At the PET-OMat-S (machine-learned potential) level, a neutral Si vacancy in C11b NbSi2 (space group I4/mmm) (27-atom cell, Si-rich) shows a formation enthalpy of 2.70 eV.
At the DFT-PBEsol level, a neutral N vacancy (next to 6 Nb) in TaNb2N3 (space group P-6m2) (24-atom cell, from the pure elements) shows a formation enthalpy of 4.88 eV.
According to PET-OMat-S (machine-learned potential), a neutral Bi vacancy in KBiS2 (space group R-3m) (28-atom cell, from the pure elements) has a formation enthalpy of 4.49 eV.
According to DFT (r2SCAN), a neutral N vacancy in SD-Li2PNO2 (48-atom cell, from the pure elements) has a formation enthalpy of 4.33 eV.
At the DFT (r2SCAN) level, a neutral Cu interstitial in alpha-CsHF2 (space group I4/mcm) (32-atom cell, from the pure elements) (remark: doubtful: it includes the strain energy of another functional's geometry) shows a formation enthalpy of 2.78 eV.
At the SevenNet-0+D3(BJ) (machine-learned potential) level, a neutral K vacancy in K2AlF5 (space group P4/mmm) (32-atom cell, from the pure elements) shows a formation enthalpy of 5.20 eV.
According to MACE-MPA-0 (machine-learned potential), a neutral Al vacancy in NbCo2Al (space group P4/mmm) (32-atom cell, from the pure elements) has a formation enthalpy of 3.33 eV.
At the DFT-PBE level, a neutral As vacancy (site 3 of 6) in In5AlAs6 (space group P3m1) (36-atom cell, from the pure elements) (remark: doubtful: it includes the strain energy of another functional's geometry) shows a formation enthalpy of 3.25 eV.
At the DFT-PBEsol level, a neutral O vacancy in rutile HfO2 (space group P42/mnm) (24-atom cell, Hf-rich) shows a formation enthalpy of 1.65 eV.
According to DFT (LDA), a neutral Si vacancy (site 2 of 2) in alpha-Si3N4 (space group P31c) (28-atom cell, N-rich) (remark: doubtful: it includes the strain energy of another functional's geometry) has a formation enthalpy of 8.73 eV.
According to SevenNet-l3i5 (machine-learned potential), a neutral Pt antisite on the Au site (next to 6 Au, 4 Pd and 2 Pt) in PtPdAu2 (space group P2/m) (32-atom cell, from the pure elements) has a formation enthalpy of 0.26 eV.
According to SevenNet-0+D3(BJ) (machine-learned potential), a neutral O vacancy (site 3 of 4) in ZnSiO3 (space group Imm2) (30-atom cell, from the pure elements) has a formation enthalpy of 6.59 eV.
According to MACE-MPA-0 (machine-learned potential), a neutral Al vacancy (site 4 of 4) in Al4BAs5 (space group Cm) (30-atom cell, from the pure elements) has a formation enthalpy of 3.10 eV.
According to SevenNet-0 (machine-learned potential), a neutral Sc vacancy in ScTaN2 (space group P63/mmc) (32-atom cell, from the pure elements) has a formation enthalpy of 4.26 eV.
According to optB86b-vdW, a neutral Mo vacancy in TaMoS4 (space group P-6m2) (24-atom cell, from the pure elements) (remark: doubtful: it includes the strain energy of another functional's geometry) has a formation enthalpy of 6.66 eV.
According to rev-vdW-DF2, a neutral Sn antisite on the Zr site in ZrTaSnSe6 (space group P3m1) (36-atom cell, from the pure elements) has a formation enthalpy of 3.69 eV.
According to DFT (LDA), a neutral Li interstitial in Ba2OI2 (space group Ibam) (30-atom cell, from the pure elements) has a formation enthalpy of 1.01 eV.
According to PBE+D4, a neutral Te-on-Bi antisite (site 3 of 4) in Bi4Sb2Te5Se (space group P3m1) (36-atom cell, from the pure elements) (remark: doubtful: it includes the strain energy of another functional's geometry) has a formation enthalpy of 1.32 eV.
According to DFT-PBE, a neutral Cl vacancy in Ba2CuO2Cl (space group R-3m) (24-atom cell, from the pure elements) (remark: doubtful: it includes the strain energy of another functional's geometry) has a formation enthalpy of 4.73 eV.
According to SevenNet-l3i5 (machine-learned potential), a neutral N vacancy (site 7 of 8) in SiGe5N8 (space group Pm) (28-atom cell, from the pure elements) has a formation enthalpy of 3.76 eV.
At the PET-MAD-S 1.6 (machine-learned potential) level, a neutral B antisite on the As site (site 2 of 2) in B5N3As2 (space group R3m) (40-atom cell, from the pure elements) shows a formation enthalpy of -1.51 eV.
According to DFT-PBE, a neutral Si antisite on the Sn site in Sn2Si5Ge7 (space group Imm2) (28-atom cell, from the pure elements) (remark: doubtful: it includes the strain energy of another functional's geometry) has a formation enthalpy of -0.33 eV.
At the SevenNet-0 (machine-learned potential) level, a neutral Si vacancy (site 2 of 4) in SnSi4C5 (space group R3m) (40-atom cell, from the pure elements) shows a formation enthalpy of 8.46 eV.
At the DFT (r2SCAN) level, a neutral Ir vacancy in Nb3Ir (space group Pm-3n) (32-atom cell, Nb-rich) shows a formation enthalpy of 3.62 eV.
According to PBE+D3(BJ), a neutral Mg antisite on the Zn site in MgZnCl4 (space group P2/m) (24-atom cell, from the pure elements) has a formation enthalpy of -2.45 eV.
At the DFT (r2SCAN) level, a neutral N vacancy (next to 2 Mo and 4 Ti) in TiMoN2 (space group C2/m) (32-atom cell, from the pure elements) (remark: doubtful: it includes the strain energy of another functional's geometry) shows a formation enthalpy of 3.34 eV.
At the DFT-PBEsol level, a neutral Cd antisite on the Te site in Cd3ZnS2Te2 (space group Cmm2) (32-atom cell, from the pure elements) shows a formation enthalpy of 1.90 eV.
According to RPBE, the neutral N interstitial in Li2Sb2Se3S (space group P1) (32-atom cell, from the pure elements) (remark: doubtful: it includes the strain energy of another functional's geometry) has a formation enthalpy of 2.49 eV.
At the DFT-PBE level, a neutral Mn vacancy in MnB2 (space group P6/mmm) (24-atom cell, B-rich) (remark: not the ground state) shows a formation enthalpy of 0.20 eV.
At the MACE-MPA-0+D3(BJ) (machine-learned potential) level, a neutral Ge vacancy in HfGeO4 (space group Cmmm) (24-atom cell, from the pure elements) shows a formation enthalpy of 10.72 eV.
According to r²SCAN+D3(BJ), a neutral Ti vacancy in ZrTi2N3 (space group I4/mmm) (30-atom cell, from the pure elements) has a formation enthalpy of 2.73 eV.
According to rev-vdW-DF2, a neutral Br vacancy in GeBrI (space group P3m1) (27-atom cell, from the pure elements) (remark: doubtful) has a formation enthalpy of 2.81 eV.